First-principles data

Ga2AgAsSeS (space group C222_1) was studied in GGA-PBEsol, where its incompressibility equals 65 GPa.

Within HSE06 hybrid DFT, a neutral O interstitial in PoS (space group P1) (24-atom cell, S-rich) (remark: doubtful: it includes the strain energy of another functional's geometry) is found to have a defect formation enthalpy ΔHf of -0.30 eV.